DFT results

DFT (r2SCAN) predicts that CaScSi3O8(OH) (P-1) has a net magnetic moment μ of 0.0 Bohr magnetons per atom.